Calculated properties

LDA gives Co3Ni5Si3Ge in Pm, No. 6 (+2.25% shear strain between [001] and [100]) a density of states within about 0.4 eV of the Fermi level of 0.601 states/eV per atom, an energy relative to the unstrained cell of 1.162 meV/atom and a shear stress of 1.617 GPa.
PBE predicts that Hf3Nb3CrN7 in Cm, No. 8 (-0.75% biaxial strain in the (010) plane) has a density of states within about 0.4 eV of the Fermi level of 0.311 states/eV per atom.
LDA gives AlBP2 in P-62m, No. 189 (remark: doubtful) a density of states within about 0.4 eV of the Fermi level of 0.091 states/eV per atom.
AM05 predicts that manganese(II) orthosilicate (Mn2SiO4) in Fd-3m, No. 227 (remark: not the ground state; doubtful) has a density of states within about 0.4 eV of the Fermi level of 0.245 states/eV per atom and a spin polarisation near the Fermi level of 46.15 %.